Simulation summary

bcc W(110) / 4 atomic planes of bcc Ta(110) / fcc Cu(111) junction, stack listed bottom to top, 7:7:9 surface unit cells, maximum strain 3.8%, twist between close-packed rows of successive crystals 0° then 6° by DFT (r2SCAN) (remark: an idealized interface) => electrons lost per unit area by the lower W (Bader analysis, negative if gained) -3.1 e/nm², σ_Bader(Ta) 7.0 e/nm², Q_Bader/A of the upper Cu -3.9 e/nm²
bcc W(110) / Mo-terminated A15 Mo3Si(001) junction, bottom-to-top order, 20:6 surface-cell match, maximum strain 1.7%, 10° twist between close-packed rows of successive crystals by DFT (r2SCAN) (remark: an idealized interface; a lower structure may exist) => electrons lost per unit area by the lower W (Bader analysis, negative if gained) -0.3 e/nm², net Bader charge per area σ_Bader of the upper Mo3Si 0.3 e/nm²